First-principles data

Sc2YO4 [Pm, #6] by r²SCAN -> density 4.97 g/cm³, cohesive energy 6.98 eV/atom, states at Fermi level 0.09 per eV per atom
ThHo2 [Immm, #71], (010) facet by r²SCAN -> surface energy 1.1 J/m2